| crystal | method | remark | work of separation [J/m²] |
|---|---|---|---|
| ZnPSe₃ bilayer | r²SCAN+rVV10 | this method failed a lab check: work of separation | 0.255 |